Computed values

compound	system	functional	deformation energy of the surface [eV]	deformation energy of the adsorbate [eV]	interaction energy of the deformed adsorbate and surface [eV]	nonlocal dispersion term of the adsorption energy [eV]
benzaldehyde adsorbed on bare Mo(110)	coverage 0.89 per nm², intact	r2SCAN+rVV10	0.36	2.40	-7.43	-0.83